{"formula": "Ir_Pd in Pd(111) (site depth 4.5 Å)", "xc": "r2SCAN+rVV10 on rescaled rev-vdW-DF2 geometries", "remark": "the same calculation in rev-vdW-DF2 missed its lab check on pure metals", "substitutional formation energy E_form (Ir supplied by solid iridium, Pd removed to solid palladium) [eV]": 0.41}